DFT results

La5Sn in No. 65 was studied in r²SCAN, where its 5p orbital population per Sn atom (occupied states) equals 2.8 and its occupied Sn 5p band center relative to the Fermi level equals -1.89 eV.
La3Ni7Ga4 in C2/m was studied in r²SCAN, where its 4s orbital population per Ga atom (occupied states) equals 1.2, its occupied Ga 4s band center relative to the Fermi level equals -6.72 eV, its 4p orbital population per Ga atom (occupied states) equals 2.3 and its occupied Ga 4p band center relative to the Fermi level equals -2.87 eV.
Within r²SCAN, AlCrRuV in No. 216 is found to have a 3p orbital population per Al atom (occupied states) of 2.4 and an occupied Al 3p band center relative to the Fermi level of -3.52 eV.
C13H16O3Si in No. 9 was studied in r²SCAN+rVV10, where its 2p orbital population per O atom (occupied states) equals 4.3 and its occupied O 2p band center relative to the valence band maximum equals -4.46 eV.
Within r²SCAN+rVV10, Ce3Au2Sb3 in P63/mmc is found to have a 5s orbital population per Sb atom (occupied states) of 1.5, an occupied Sb 5s band center relative to the Fermi level of -9.66 eV, a 5p orbital population per Sb atom (occupied states) of 3.7 and an occupied Sb 5p band center relative to the Fermi level of -2.64 eV.
Within r²SCAN, Zr4BiAsP2 in P-6m2 is found to have a 4s orbital population per As atom (occupied states) of 1.6, an occupied As 4s band center relative to the Fermi level of -11.15 eV, a 4p orbital population per As atom (occupied states) of 3.8, an occupied As 4p band center relative to the Fermi level of -3.15 eV, a 3p orbital population per P atom (occupied states) of 3.7 and an occupied P 3p band center relative to the Fermi level of -4.13 eV.
Within r²SCAN, AcZnSbO5 in C2/c is found to have a 5s orbital population per Sb atom (occupied states) of 0.7, an occupied Sb 5s band center relative to the valence band maximum of -7.86 eV, a 5p orbital population per Sb atom (occupied states) of 1.0, an occupied Sb 5p band center relative to the valence band maximum of -4.48 eV, a 2p orbital population per O atom (occupied states) of 5.0 and an occupied O 2p band center relative to the valence band maximum of -2.08 eV.
CrPd6Sn in P4/mmm was studied in r²SCAN, where its 5p orbital population per Sn atom (occupied states) equals 2.4 and its occupied Sn 5p band center relative to the Fermi level equals -4.30 eV.